DFT results

Q: What does GGA-PBEsol give for rhombohedral Pb3CdSe2Te2 [R3m, no. 160] (under +1.5% shear between [11-20] and [1-100])?
A: The hole effective mass (harmonic mean over directions) is 0.273 m₀, the energy difference ΔE with respect to the unstrained lattice is 0.415 meV atom⁻¹ and the shear stress is 0.304 GPa.